First-principles data

Task: estimate the r2SCAN-D4/SMD//B3LYP-D4 result for Si–Ge bond cleavage in SiH2(GeH3)-GeH3 (a cluster model of SiGe) by HF2⁻ in aqueous solution (4 additional explicit water molecules, 1 M etchant, associative mechanism) (remark: this method missed its lab check; ωB97M-V's barriers for Ge and SiGe are far above those from measured etch rates).
Answer: effective activation Gibbs energy at 25 °C (maximum rise above the lowest preceding minimum, reactants included) 82.7 kJ/mol and lg(k/s⁻¹) per bond from Eyring theory at 25 °C and c(etchant) = 1 mol/L -1.7

Q: What does r2SCAN on HSE06 geometries give for Mg incorporated on the In sublattice neighboring Ga incorporated on the In sublattice in cubic indium oxide (charge 0, spin 1/2, on the In site with 6 O at a mean 2.18 Å and the In site with 6 O at a mean 2.19 Å, about C1 symmetry, nucleus: Ga with 6 O at 2.00 to 2.15 Å, part of the defect, 2.15 Å from the atom with the most spin) (remark: a lower, rearranged state exists)?
A: The ⁶⁹Ga quadrupole coupling constant is 13.2 MHz and the atomic spin population (Voronoi partitioning) is -0.007 electrons.

Task: estimate the RPBE + transition-state theory with r2SCAN vibrations result for a Re interstitial in Al6Re (Cmcm) (remark: the same calculation in r2SCAN missed its lab check on diffusion in compounds; a lower path may exist).
Answer: log₁₀ of the defect's own diffusivity parallel to b (cm²/s, not multiplied by defect concentration) at 300 °C -14.7

Task: estimate the r2SCAN result for N on O's site in hexagonal La2O3 (P-3m1) (charge +4, at a 4-fold site of O, C1 but nearly Cs symmetry, local vibrational mode: the 2nd highest of 3, an asymmetric O-N-O stretch) (remark: its lab check passed, but had no case like this).
Answer: ν_harm(¹⁵N) − ν_harm(¹⁴N) for isotopic substitution of the defect N -18.4 cm⁻¹

Task: estimate the r2SCAN result for As on Ga's site in CuAu-I ordered InGaAs2 (P-4m2) (net spin 0 μB at charge +2 and 1 μB at charge +1).
Answer: ΔQ in the one-dimensional configuration coordinate diagram (+2/+1) 2.07 amu^½ Å and max. atomic displacement, +2/+1 0.10 Å

Task: estimate the rev-vdW-DF2 result for the band of the antisymmetric deformation of GeH3 bonded to Ge (4 modes per cell) at the reacting site after the step Ge2H6(g) → GeH3* + GeH3* (at two bonded surface atoms (bare Ge and bare Ge)) on otherwise H-covered Si(110) (1.3 nm² cell) (remark: not checked against measurements; the product may have lower forms).
Answer: IR band intensity per simulation cell (electric field along the surface normal) 3.2 km/mol

Q: What does r2SCAN+rVV10//rev-vdW-DF2 give for the reaction Rh(C2H4)2(acac)* + O* → Rh(CH3C(O)CHC(CH2)O)(C2H4)2* + OH* on Rh(111) precovered with 7.6 O per nm² (1.57 nm² cell, acac: acetylacetonate) (remark: the same calculation in rev-vdW-DF2 missed its lab check on clean surfaces' barriers; the layer has a lower arrangement that the search missed; the layer rearranges into a higher form than its reference, and a lower one may exist; the search may have missed a lower arrangement of the layer; the slab's lower magnetic state isn't used)?
A: The energy barrier measured from the isolated adsorbed reactants is 0.89 eV.

Task: estimate the optB86b-vdW on r2SCAN geometries result for dissolved Ni in MoP (P-6m2) (rich limits set by the pure elements or spontaneous vacancies, ignoring other compounds) (remark: the same calculation in r2SCAN missed its lab check; this route is in doubt).
Answer: equilibrium activation energy Q for diffusion via P vacancies in the Mo-rich limit, measured from its lowest-energy site 3.60 eV and equilibrium activation energy Q for diffusion via P vacancies in the P-rich limit, measured from its lowest-energy site 7.28 eV

Task: estimate the rev-vdW-DF2 result for an ordered monolayer of the thiol C6HF5S (R-SH → RS* + ½ H2, R = pentafluorophenyl) on bare (111)-oriented aluminum surface (remark: not checked against measurements; a thicker slab binds a little more weakly; a small difference, which magnifies errors).
Answer: ΔE per added molecule (2.90 → 3.63 molecules/nm², ΔE < 0 favorable) -1.1 eV and ΔE per added molecule (3.63 → 4.15 molecules/nm², ΔE < 0 favorable) -0.5 eV

Q: What does rev-vdW-DF2//r2SCAN+rVV10 give for atomic nitrogen on chlorine-terminated germanium (111) with one chlorine per top-layer germanium atom (surface coverage 0.80 /nm²) (remark: not checked against measurements; a bond of the surface opens)?
A: The adsorption energy (negative if bound) is -3.25 eV and the E(adsorbate/surface) − E(surface) − ½E(N2) is 1.91 eV.

Q: What does RPBE//rev-vdW-DF2 give for the dissociation of adsorbed SiH3N(CH3)2 into adsorbed SiH2N(CH3)2 and H on the Si-terminated C54-TiSi2(111) surface precovered with 4.4 CH3CH(CH3)O/nm² (periodic surface cell of 1.36 square nanometres) (remark: the surface itself rearranges; the layer rearranges into a lower form than its reference; an adsorbed state may be short-lived; it may split as it lands; the layer has a lower arrangement that the search missed; counts from the reactant's rearranged layer; the top may be too high, as its layer is in a higher form than the reactant's; the search may have missed a lower arrangement of the layer; the reactant is unbound in this method, so this means little)?
A: The activation barrier relative to the adsorbed reactant is 3.00 eV.

Task: estimate the HSE06 on r2SCAN geometries result for an In atom (neighbours O at 2.11, 2.14 and 2.19 Å; H at 1.91 Å; nearest metal Zn at 3.06 Å; 1.91 Å from the defect) with the most spin in its sphere at an O vacancy with one H 3.6 Å away (charge 0; as H on metal; the missing O was bonded to 3 In; the metals nearest to the vacant site are In at 2.0 Å, In at 2.0 Å, In at 2.7 Å, In at 3.4 Å and In at 3.5 Å) in amorphous indium-zinc oxide (2:1 In:Zn) (remark: a learned potential made the glass; it may ionize in a larger cell; this form is never the stable one in HSE06).
Answer: site-projected s spin magnetisation (PAW sphere) 0.093 electrons, n_p↑ − n_p↓ within the atomic PAW sphere 0.085 electrons and spin-up minus spin-down d occupation in the atom's PAW sphere 0.004 electrons

Q: What does rev-vdW-DF2 give for the reaction Ir(C2H4)2(acac)* → Ir(C2H4)(acac)* + C2H4* on Ir(111) precovered with 5.0 C2H5 per nm² (1.61 nm² cell, acac: acetylacetonate) (remark: this method missed its lab check on clean surfaces' barriers; any barrier to entering the layer is left out; DFT didn't follow the whole path)?
A: The E_TS relative to the gas-phase reactant is 1.20 eV.

Task: estimate the r2SCAN result for a Zn atom (bonded to 5 O; to 4 O without the defect; 2.70 Å from the defect) at an O vacancy (charge +2; the missing O was bonded to 2 In and 2 Zn; nearest metals Zn at 2.2 Å, Zn at 2.7 Å, In at 2.8 Å, In at 3.0 Å and Zn at 3.1 Å) in amorphous indium-zinc oxide (1:2 In:Zn) (remark: such values missed their lab check; a learned potential made the glass; the sign means little, as η is near 1).
Answer: ⁶⁷Zn NMR quadrupolar coupling parameter C_Q -22.0 MHz and electric field gradient asymmetry parameter 0.94

Task: estimate the HSE06 result for Zr incorporated on the Al sublattice neighboring O incorporated on the N sublattice in w-aluminum nitride (charge +1, spin 1/2, about Cs symmetry, nucleus: N with 3 Al at 1.87 to 1.88 Å and 1 Zr at 2.21 Å, 2.21 Å from the atom with the most spin).
Answer: N_p↑ − N_p↓ in the atom's PAW sphere 0.008 electrons

Task: estimate the rev-vdW-DF2 result for solid Cr(C10H9)2 (C10H9 has SMILES Cc1cc2cccc[c-]2c1) (P21/c phase, molecular solid, 2 formula units in each primitive cell).
Answer: average Cr–C bond length 2.280 Å, shortest intermolecular C···H distance 2.60 Å, shortest intermolecular d(H···H) 2.28 Å and shortest intermolecular d(C···C) 3.44 Å